DFT results

OFR2 run on α-Bi, Ta_Bi, on 1 of 32 sublattice sites (remark: doubtful) finished: average DOS within approximately ±0.4 eV of the Fermi level = 0.404 states/eV per atom
HSE06 run on ordered Ta0.2Nb0.8(001) slab [I4/m], 4.9 Å thick finished: vacuum work function = 3.7 eV
MS-B86bl run on GaAl2As2Sb [Imm2], neutral Al_Sb, 30-site supercell, all Δμ = 0 relative to the elemental phases (remark: doubtful: it includes the strain energy of another functional's geometry) finished: formation energy E_f = 2.3 eV
HISS run on GeSi3C3Sn(010) slab [Amm2], 17.2 Å thick (remark: doubtful) finished: average DOS within approximately ±0.2 eV of the Fermi level = 0.190 states/eV per atom
v2-sregTM run on Sc2RuIn [P4/mmm], (110) surface, 9.2 Å film finished: average DOS within approximately ±0.2 eV of the Fermi level = 0.774 states/eV per atom
HSE06 run on Sc2CuGa3(11-20) slab [P3m1], 6.3 Å thick finished: calculated energy band gap = 0.0 eV
HSE06 run on LaGa6(101) slab [P4/nbm], 9.4 Å thick finished: average DOS within approximately ±0.2 eV of the Fermi level = 0.279 states/eV per atom
r2SCAN run on Fe5B2Si [I4/mcm], Cd_Si, on 1 of 4 sublattice sites finished: average DOS within approximately ±0.4 eV of the Fermi level = 0.504 states/eV per atom, spin polarisation of the electronic states near the Fermi level = -36.83 %, net μ_spin per cell = 45.67 Bohr magnetons, highest spin moment of any atom = 2.647 Bohr magnetons
PBEsol run on TiV3 [Cmcm] finished: cell volume per atom = 14 A^3/atom
MACE-MPA-0 (machine-learned potential) run on face-centered cubic Ac finished: cell volume per atom = 45 A^3/atom
optB88-vdW run on Ba3InS4Cl [I4/mcm], neutral V_Ba (10-fold site), calculated in a cell of 36 atoms finished: net μ_spin per cell = 1.992 Bohr magnetons, highest spin moment of any atom = 0.095 Bohr magnetons
SCAN+rVV10 run on BaCaCdAsBi(110) slab [Cmc2_1], 8.9 Å thick finished: EA = 2.6 eV
AM05 run on Hf3S3Se2Te, neutral Te_S in a sheet, calculated in a cell of 36 atoms (remark: doubtful) finished: ionization potential (IP) = 5.5 eV
HISS run on Zr3Ti3Ge2Si(10-10) slab [P-62m], 12.1 Å thick finished: vacuum work function = 3.5 eV
MACE-MPA-0 (machine-learned potential) run on V2WMo2 [R-3m] finished: elastic stiffness constant C44 = 119.5 GPa, VRH Poisson's ratio = 0.351, longitudinal sound speed in the polycrystalline material = 6.182 km/s, S-wave velocity of the polycrystalline material = 2.962 km/s, θ_D from elastic constants = 402.8 K
r2SCAN0 run on H8CdCuO4Cl4 [P-1] (remark: doubtful) finished: calculated widest band gap in the vicinity of the Fermi level = 4.703 eV
PBEsol run on BeCu2SnS4 [I-42m], P substituting for S, 1 in 16 finished: calculated ε(lowest unoccupied) − ε(highest occupied) = 0.000 eV
vdW-DF2 run on InAl8 [I4/mmm], (001) surface, 6.0 Å film finished: vacuum work function = 4.2 eV
HSE06+D3(BJ) run on 2H-NbS2, Sb_Nb, on 1 of 8 sublattice sites finished: average DOS within approximately ±0.4 eV of the Fermi level = 0.426 states/eV per atom
HISS run on NbZn2Ga [P4/mmm], neutral Zn_Nb, calculated in a cell of 32 atoms finished: average DOS within approximately ±0.4 eV of the Fermi level = 0.208 states/eV per atom
PET-OMat-S (machine-learned potential) run on Sc3AuAl2 [P4/mmm] (remark: without LO-TO splitting) finished: top zone-centre optical mode = 270 cm^-1
PBEsol run on Ga2AlNP2 [I-4m2], (100) surface, 3.6 Å film finished: surface energy per unit area = 0.7 J/m2
r2SCAN run on NiFe(100) slab [P4/nmm], 6.1 Å thick finished: vacuum work function = 4.2 eV
LDA run on SrY2O4 [Fd-3m], Ca_Y, on 1 of 8 sublattice sites (remark: doubtful: it includes the strain energy of another functional's geometry) finished: substitution energy = 4.0 eV
r2SCAN+D3(BJ) run on Sc4GeSe3 [I4/mmm], neutral V_Se (site 2 of 2), calculated in a cell of 32 atoms finished: average DOS within approximately ±0.4 eV of the Fermi level = 0.423 states/eV per atom
HSE06 run on Zr3NbS8 [R-3m] finished: average DOS within approximately ±0.4 eV of the Fermi level = 0.308 states/eV per atom
PBEsol run on NiCN2 [Cmcm], O substituting for N, 1 in 16 (remark: doubtful) finished: substitution energy = -1.0 eV
r2SCAN run on Ti2V2GaS8(110) slab [Imm2], 9.7 Å thick finished: vacuum work function = 5.3 eV
MACE-MPA-0 (machine-learned potential) run on P4N6O [Pnnm], Sb_P (next to 4 N), on 1 of 16 sublattice sites finished: substitution energy = 4.1 eV
r2SCAN run on Rb2PdSSe [Cmc2_1], neutral H_i, calculated in a cell of 30 atoms finished: calculated widest band gap in the vicinity of the Fermi level = 0.720 eV, calculated ε(lowest unoccupied) − ε(highest occupied) = 0.117 eV
PBEsol run on Ca2MgAu(110) slab [P4/mmm], 5.1 Å thick (remark: doubtful) finished: average DOS within approximately ±0.2 eV of the Fermi level = 0.953 states/eV per atom
TM run on chalcopyrite CdGeAs2 [I-42d], Sc substituting for Cd, 1 in 10 (remark: doubtful: it includes the strain energy of another functional's geometry) finished: substitution energy = -0.6 eV